Mo3ReS8 in P-6m2, No. 187 by PBE -> net magnetic moment μ 0.03 μ_B/atom
CrNiHgZn in P4mm, at 8 GPa by PBEsol -> net magnetic moment μ 0.87 μ_B/atom
VMnNi6 in Pmm2, +3% shear strain between [010] and [100] by PBEsol -> net magnetic moment μ 0.44 μ_B/atom
LaGdO2S in P3m1, No. 156, uniaxially strained by +1.5% along [11-20] by PBE -> net magnetic moment μ 1.40 μ_B/atom
Ba2VO3F in P4/nmm, No. 129 by PBE+U -> net magnetic moment μ 0.29 μ_B/atom
Pb2RuNbO6 in P4/mbm, No. 127 by LDA -> net magnetic moment μ 0.06 μ_B/atom
CaMn2As2O8 in R-3 by r2SCAN -> net magnetic moment μ 0.00 μ_B/atom
CoMoS2Se2, 2D sheet, uniaxial ΔL/L_0 = -1.5% along the in-plane direction orthogonal to a shortest lattice vector by PBE -> net magnetic moment μ 0.16 μ_B/atom
Co9Pd5 in P3m1, No. 156 by PBEsol -> net magnetic moment μ 1.22 μ_B/atom
CaRuO2Te in P4/mmm by PBE (remark: doubtful) -> net magnetic moment μ 0.11 μ_B/atom
CdNiFe4O8 in R3m, No. 160, lattice fixed to that of MgNiFe4O8 by HSE06 (remark: doubtful) -> net magnetic moment μ 1.29 μ_B/atom
RhCo2Pt3 in P4/mmm, No. 123, uniaxially strained by -0.5% along [100] by PBE -> net magnetic moment μ 0.80 μ_B/atom
MnRu6Al in P4/mmm, No. 123, lattice fixed to that of MnNi6Al by PBEsol -> net magnetic moment μ 0.08 μ_B/atom
FeVO3 in R3c, No. 161, +3% biaxial strain parallel to (0001) by r2SCAN -> net magnetic moment μ 1.16 μ_B/atom; vs lab value: unstrained FeVO3 (phase not stated): saturation moment per atom 0.03 μB (4.2 K, at 11 kG, weak net moment, vibrating coil magnetometer)
CoCu3 in R-3m by PBEsol -> net magnetic moment μ 0.36 μ_B/atom
Mn5FeGe2 in Amm2 by WC -> net magnetic moment μ 1.12 μ_B/atom
titanium(III) fluoride in Pm-3m, No. 221 by PBEsol -> net magnetic moment μ 0.25 μ_B/atom
RhCo4Ni2 in R3m, No. 160, +1.5% biaxial strain parallel to (0001) by PBE -> net magnetic moment μ 1.26 μ_B/atom
fcc cobalt by LDA+SOC -> net magnetic moment μ 1.59 μ_B/atom; vs lab value: saturation moment per atom 1.8 μB (fcc)
Li3Fe3PtO8 in R-3m, No. 166 by LDA+U (remark: not the ground state) -> net magnetic moment μ 1.00 μ_B/atom
TiNbCu3 in I4mm, No. 107, shear strain of +2.25% between the [110] and [001] directions by PBEsol -> net magnetic moment μ 0.04 μ_B/atom
hedenbergite (CaFeSi2O6), ferromagnetic by HSE06 -> net magnetic moment μ 0.40 μ_B/atom
RhCo in P-6m2 by LDA -> net magnetic moment μ 1.11 μ_B/atom
Hf3CrN4 in Pm-3m, on the lattice of Hf3TiN4 by PBE -> net magnetic moment μ 0.43 μ_B/atom